a regular Hf atom (as a self-trapping site) near the interface of amorphous HfO2 on amorphous SiO2 (6-coordinated site (all O) in amorphous HfO2, 1.7 Å away from interface 1) was studied in HSE06 (remark: one site in one model; shallow levels aren't counted), where its stable charge with the Fermi level at the VBM of amorphous HfO2 equals 0.00 e and its stable charge with the Fermi level at the CBM of amorphous HfO2 equals -2 e.